{"formula": "AuIn2", "sg": "Fm-3m", "case": "Ge substituting for Au, 1 in 8", "xc": "DFT-r2SCAN", "lattice parameter along the a axis [angstrom]": 6.607, "mean dopant-site bond length (CN = 8) [angstrom]": 2.921, "per-atom volume change ΔV/V_0 [%]": 1.553}
{"formula": "ZrCu2SSeTe", "sg": "#2", "case": "substitutional arsenic on the tellurium site, site fraction 1/4", "xc": "DFT-r2SCAN", "lattice parameter along the a axis [angstrom]": 3.896, "b-axis lattice constant [angstrom]": 7.031, "length of lattice vector c [angstrom]": 9.956, "mean dopant-site bond length (CN = 3) [angstrom]": 2.465, "per-atom volume change ΔV/V_0 [%]": -3.896}